Calculated properties

| compound | symmetry | theory | result |
|---|---|---|---|
| tetragonal WPt$_3$ | I4/mmm, tetragonal | r2SCAN meta-GGA | W 5d electron count per atom (filled states) 4.8; occupied W 5d band center relative to the Fermi level -3.60 eV; Pt 5d electron count per atom (filled states) 8.9; occupied Pt 5d band center relative to the Fermi level -4.17 eV |
| cubic Ca$_3$Ni$_4$Si$_4$ | I$\bar{4}$3m, cubic | r2SCAN meta-GGA | Ni 3d electron count per atom (filled states) 8.9; occupied Ni 3d band center relative to the Fermi level -2.48 eV; Si 3p electron count per atom (filled states) 3.4; occupied Si 3p band center relative to the Fermi level -3.11 eV |
| PdCrSnO6 | P42nm | r2SCAN meta-GGA | Pd 4d electron count per atom (filled states) 7.8; normalized first moment of the occupied Pd 4d projected density of states about the VBM -4.18 eV; Cr 3d electron count per atom (filled states) 3.9; normalized first moment of the occupied Cr 3d projected density of states about the VBM -3.07 eV; Sn 5s electron count per atom (filled states) 0.6; normalized first moment of the occupied Sn 5s projected density of states about the VBM -7.09 eV |
| C21H28Cl6O3 | P1 | r2SCAN+rVV10 | Cl 3p electron count per atom (filled states) 5.1; normalized first moment of the occupied Cl 3p projected density of states about the VBM -4.01 eV |
| tetragonal Mg$_2$FePd$_9$ | P4/mmm, tetragonal | r2SCAN meta-GGA | Fe 3d electron count per atom (filled states) 6.3; occupied Fe 3d band center relative to the Fermi level -3.97 eV; Pd 4d electron count per atom (filled states) 9.4; occupied Pd 4d band center relative to the Fermi level -2.68 eV |
| Sr4MgIn | C2/c | r2SCAN meta-GGA | In 5s electron count per atom (filled states) 1.7; occupied In 5s band center relative to the Fermi level -5.08 eV; In 5p electron count per atom (filled states) 3.7; occupied In 5p band center relative to the Fermi level -0.91 eV |
| monoclinic Mn$_2$Sn$_3$O$_8$ | C2/m, monoclinic | r2SCAN+U | Mn 3d electron count per atom (filled states) 5.2; normalized first moment of the occupied Mn 3d projected density of states about the VBM -2.52 eV; Sn 5s electron count per atom (filled states) 0.6; normalized first moment of the occupied Sn 5s projected density of states about the VBM -7.58 eV; Sn 5p electron count per atom (filled states) 0.9; normalized first moment of the occupied Sn 5p projected density of states about the VBM -5.05 eV |
| hexagonal ScPtAs | P$\bar{6}$2m, hexagonal | r2SCAN meta-GGA | As 4p electron count per atom (filled states) 3.9; occupied As 4p band center relative to the Fermi level -4.54 eV |
| monoclinic Ti$_2$W$_3$Si$_4$ | P2$_1$/c, monoclinic | r2SCAN meta-GGA | Ti 3d electron count per atom (filled states) 3.0; occupied Ti 3d band center relative to the Fermi level -2.42 eV; W 5d electron count per atom (filled states) 5.3; occupied W 5d band center relative to the Fermi level -3.47 eV; Si 3p electron count per atom (filled states) 2.9; occupied Si 3p band center relative to the Fermi level -4.65 eV |
| monoclinic PtAu$_2$Sn$_2$Ge$_2$ | C2/m, monoclinic | r2SCAN meta-GGA | Pt 5d electron count per atom (filled states) 9.0; occupied Pt 5d band center relative to the Fermi level -4.00 eV; Au 5d electron count per atom (filled states) 9.6; occupied Au 5d band center relative to the Fermi level -5.14 eV; Sn 5s electron count per atom (filled states) 1.6; occupied Sn 5s band center relative to the Fermi level -7.15 eV |
| cubic V$_6$PtGe | Pm$\bar{3}$, cubic | r2SCAN meta-GGA | Ge 4p electron count per atom (filled states) 3.3; occupied Ge 4p band center relative to the Fermi level -3.93 eV |
| cubic Ra$_2$EuWO$_6$ | Fm$\bar{3}$m, cubic | r2SCAN meta-GGA | Eu 5d electron count per atom (filled states) 1.0; occupied Eu 5d band center relative to the Fermi level -5.19 eV; Eu 4f electron count per atom (filled states) 6.7; occupied Eu 4f band center relative to the Fermi level -0.17 eV; W 5d electron count per atom (filled states) 3.1; occupied W 5d band center relative to the Fermi level -6.73 eV |
| orthorhombic Ta$_3$O$_7$F | Cmmm, orthorhombic | r2SCAN meta-GGA | Ta 5d electron count per atom (filled states) 2.3; normalized first moment of the occupied Ta 5d projected density of states about the VBM -4.02 eV; O 2p electron count per atom (filled states) 4.9; normalized first moment of the occupied O 2p projected density of states about the VBM -2.56 eV; F 2p electron count per atom (filled states) 5.5; normalized first moment of the occupied F 2p projected density of states about the VBM -6.64 eV |
| orthorhombic Ca$_2$HgAsP | Cmc2$_1$, orthorhombic | r2SCAN meta-GGA | Hg 5d electron count per atom (filled states) 9.9; normalized first moment of the occupied Hg 5d projected density of states about the VBM -7.50 eV; As 4s electron count per atom (filled states) 1.8; normalized first moment of the occupied As 4s projected density of states about the VBM -10.34 eV; As 4p electron count per atom (filled states) 4.7; normalized first moment of the occupied As 4p projected density of states about the VBM -1.91 eV |
| cubic Pd$_2$ZrIn | Fm$\bar{3}$m, cubic | r2SCAN meta-GGA | Pd 4d electron count per atom (filled states) 9.2; occupied Pd 4d band center relative to the Fermi level -3.52 eV; Zr 4d electron count per atom (filled states) 2.8; occupied Zr 4d band center relative to the Fermi level -2.70 eV; In 5s electron count per atom (filled states) 1.1; occupied In 5s band center relative to the Fermi level -6.39 eV |
| CoFe3V2(PO4)6 | P1 | r2SCAN+U | Co 3d electron count per atom (filled states) 6.7; normalized first moment of the occupied Co 3d projected density of states about the VBM -5.03 eV; Fe 3d electron count per atom (filled states) 5.6; normalized first moment of the occupied Fe 3d projected density of states about the VBM -5.94 eV; V 3d electron count per atom (filled states) 3.0; normalized first moment of the occupied V 3d projected density of states about the VBM -1.86 eV |
| triclinic HgSe$_2$·2NH$_3$ | P$\bar{1}$, triclinic | r2SCAN+rVV10 | Hg 5d electron count per atom (filled states) 9.9; normalized first moment of the occupied Hg 5d projected density of states about the VBM -6.82 eV; N 2p electron count per atom (filled states) 4.4; normalized first moment of the occupied N 2p projected density of states about the VBM -5.87 eV; H 1s electron count per atom (filled states) 0.5; normalized first moment of the occupied H 1s projected density of states about the VBM -7.64 eV |
| tetragonal CrCo$_5$Ga$_4$ | P4/mmm, tetragonal | r2SCAN meta-GGA | Cr 3d electron count per atom (filled states) 5.1; occupied Cr 3d band center relative to the Fermi level -2.01 eV; Co 3d electron count per atom (filled states) 8.0; occupied Co 3d band center relative to the Fermi level -1.87 eV; Ga 4s electron count per atom (filled states) 1.1; occupied Ga 4s band center relative to the Fermi level -7.71 eV |
| tetragonal Y$_2$Pt$_4$GaGe$_3$ | P$\bar{4}$m2, tetragonal | r2SCAN meta-GGA | Ga 4p electron count per atom (filled states) 2.3; occupied Ga 4p band center relative to the Fermi level -3.87 eV; Ge 4s electron count per atom (filled states) 1.4; occupied Ge 4s band center relative to the Fermi level -9.69 eV; Ge 4p electron count per atom (filled states) 2.9; occupied Ge 4p band center relative to the Fermi level -4.19 eV |
| monoclinic CaMo(BO$_3$)$_2$ | C2/c, monoclinic | r2SCAN+U | Mo 4d electron count per atom (filled states) 3.7; normalized first moment of the occupied Mo 4d projected density of states about the VBM -3.54 eV; B 2p electron count per atom (filled states) 1.0; normalized first moment of the occupied B 2p projected density of states about the VBM -5.55 eV; O 2p electron count per atom (filled states) 5.0; normalized first moment of the occupied O 2p projected density of states about the VBM -3.92 eV |
| Mg3In2F8 | C2/m | r2SCAN+rVV10 | In 5s electron count per atom (filled states) 1.8; normalized first moment of the occupied In 5s projected density of states about the VBM -1.56 eV; In 5p electron count per atom (filled states) 0.5; normalized first moment of the occupied In 5p projected density of states about the VBM -3.29 eV; F 2p electron count per atom (filled states) 5.8; normalized first moment of the occupied F 2p projected density of states about the VBM -4.90 eV |
| triclinic Y$_3$Fe$_2$Ir$_4$ | P$\bar{1}$, triclinic | r2SCAN meta-GGA | Y 4d electron count per atom (filled states) 2.2; occupied Y 4d band center relative to the Fermi level -2.70 eV; Fe 3d electron count per atom (filled states) 6.6; occupied Fe 3d band center relative to the Fermi level -3.10 eV; Ir 5d electron count per atom (filled states) 8.0; occupied Ir 5d band center relative to the Fermi level -2.96 eV |
| Ag2PuO4 | Cmmm | r2SCAN+U | O 2p electron count per atom (filled states) 4.5; normalized first moment of the occupied O 2p projected density of states about the VBM -3.71 eV |
| tetragonal MgCu$_2$Zn | P4/mmm, tetragonal | r2SCAN meta-GGA | Cu 3d electron count per atom (filled states) 9.8; occupied Cu 3d band center relative to the Fermi level -3.30 eV; Zn 3d electron count per atom (filled states) 10; occupied Zn 3d band center relative to the Fermi level -7.65 eV |